Computed values

Q: What does PET-OMAD-S (machine-learned potential) give for CaYPt2 (Amm2)?
A: The energy of formation is -1.0 eV/atom.

Task: estimate the DFT (PBEsol) result for Rb3NbS2Te2 (Fmm2).
Answer: energy of formation -1.0 eV/atom